DFT results

Within DFT (r2SCAN), NiCoMn₂ (Pm3̄m) is found to have a ρ_calc of 7.89 g/cm³, an atomisation energy per atom of 4.20 eV atom⁻¹ and a total density of states (TDOS) at EF of 0.47 per eV per atom.
Within r2SCAN+U, AuNiF₆ (P1̄) is found to have a ρ_calc of 6.13 g/cm³ and an energy relative to competing phases of 2 meV per atom.
Li7Fe6O12F (R-3) was studied in r2SCAN+U, where its ρ_calc equals 4.28 g/cm³.
Experiment gives CaVO3 (perovskite type, Pnma) a density of 4.291 g/cm³ (X-ray cell volume). Within r2SCAN+U, CaVO3 (C2/c) is found to have a ρ_calc of 4.29 g/cm³ and an energy relative to competing phases of 11 meV per atom.
Ba3In2O6 (I4/mmm) was studied in DFT (r2SCAN), where its ρ_calc equals 6.41 g/cm³, its energy relative to competing phases equals -16 meV per atom and its atomisation energy per atom equals 4.95 eV atom⁻¹.
Within DFT (r2SCAN), TiMnSn (P4/nmm) is found to have a ρ_calc of 6.58 g/cm³, an atomisation energy per atom of 3.96 eV atom⁻¹ and a total density of states (TDOS) at EF of 0.442 per eV per atom.
Within r2SCAN+rVV10, CsRb2Bi (Fm-3m) is found to have a ρ_calc of 4.73 g/cm³, an energy relative to competing phases of -25 meV per atom and an atomisation energy per atom of 1.77 eV atom⁻¹.
Experiment gives AlFeNiO4 (spinel, Fd-3m) a density of 5 g/cm³ (X-ray). Within DFT (PBE), spinel AlFeNiO₄ (Imma) is found to have a ρ_calc of 4.90 g/cm³, an energy relative to competing phases of 14 meV per atom and an atomisation energy per atom of 5.40 eV atom⁻¹.